HSE06 on r²SCAN geometries predicts that an O atom (bonded to 1 In, 1 Ga and 2 Zn; 3.74 Å from the defect) at interstitial H (charge -1; as a hydroxyl; nearest metals Ga at 2.4 Å, Zn at 2.5 Å, Ga at 2.7 Å, In at 2.9 Å and Zn at 3.0 Å) in InGaZnO4 in a low-density amorphous state at 5.53 g/cm³ (remark: such values missed their lab check; a learned potential made the glass; metals trap two of the electrons, and in HSE06 such forms are almost never as stable as charge +1; includes a lasting rearrangement of the glass) has a quadrupole coupling C_Q of ¹⁷O of -1.85 MHz.